Crystal & Symmetry & Case & Functional & Remark & Result \\
\hline
α-aluminum(III) oxide & R$\bar{3}$c & C$_{\mathrm{Al}}$-O$_{\mathrm{i}}$ complex, charge 0, spin 1/2, about C1 symmetry, nucleus: O with 3 Al at 1.82 to 1.88 Å and 1 O at 1.84 Å, with the most spin & HSE06 hybrid DFT & this charge is never the stable one & principal ¹⁷O hyperfine value (smallest in size) 0.18 MHz; principal ¹⁷O hyperfine value (middle in size) 0.53 MHz; principal ¹⁷O hyperfine value (largest in size) -306 MHz; core-polarization part of the isotropic ¹⁷O hyperfine coupling 85.8 MHz \\
LiNbO3-type lithium metatantalate & - & Ni$_{\mathrm{i}}$ defect & HSE06 hybrid DFT & a lower state may be missing; a charge may not be stable; this method missed its lab check on levels & emission width at 300 K (electron capture at charge +3) 0.79 eV \\
free-standing (100) slab of antipolar orthorhombic (Pbca) ZrO$_2$ with 6 cation layers & - & (a, b, c) = (10.1, 5.3, 5.1) Å for indexing, 2:1 F-for-O exchange on both faces, 2 O replaced per face per 27 Å² cell & r²SCAN+rVV10 & not checked against measurements & mean bond length of F bound to 2 cations (at the surface) 2.14 Å; mean Bader charge of F bound to 2 cations (at the surface) -0.75 e; mean bond length of O bound to 4 cations (at the surface) 2.21 Å; mean Bader charge of O bound to 4 cations (at the surface) -1.33 e \\
amorphous mixed oxide of indium, gallium and zinc in the atomic proportions 1:3:2 & - & Ga atom (bonded to 5 O at 1.85 to 2.04 Å), defect-free, melt-quenched sample 3 & LAK on r²SCAN geometries & such values missed their lab check; a learned potential made the glass & quadrupole coupling C_Q of ⁷¹Ga -21.9 MHz \\